{"compound": "Sc2SiGe", "space_group": "Amm2", "system": "[010]–[001] shear strain: +2.25%", "method": "N12-SX", "density of states within about 0.2 eV of the Fermi level [states/eV per atom]": 0.369, "mean Fermi velocity [10⁵ m/s]": 6.178}
{"compound": "zinc copper antimonide ZnCuSb2", "space_group": "Amm2", "method": "HISS+SOC", "density of states within about 0.2 eV of the Fermi level [states/eV per atom]": 0.243, "mean Fermi velocity [10⁵ m/s]": 12.22}